GaN (gallium nitride), (B_Ga–In_Ga) defect complex, charge state 0, C1 symmetry
functional: r2SCAN
remark: the defect has a further local mode, which wasn't calculated
average distance between the defect B atom and 3 neighboring N atoms: 1.648 Å
total magnetic moment (spin contribution): 0 μ_B